Calculated properties

Formula & Symmetry & Method & ΔE_mix vs. C2/m K2Ag4S3 and C2/m Na2Ag4S3 [meV per atom] \\
\hline
Ag4NaKS3 & Cm & r²SCAN & 10.50 \\